{"formula": "the gas-phase dissociation NbCl4(NHMe) → NbCl4 + NHMe", "xc": "B2GP-PLYP-D3(BJ)//ωB97X-D3(BJ)", "remark": "not checked against measurements", "0 K bond dissociation energy [eV]": 2.81}